Calculated properties

Fe substituting for Sn in La2Sn2O7 [Fd-3m] (1 in 8) was studied in vdW-DF2 (remark: doubtful: it includes the strain energy of another functional's geometry), where its energy of substitution equals 1.85 eV.
Mo substituting for Nb in Ta4NbCN4 [P3m1] (1 in 4) was studied in r2SCAN meta-GGA, where its energy of substitution equals 0.42 eV.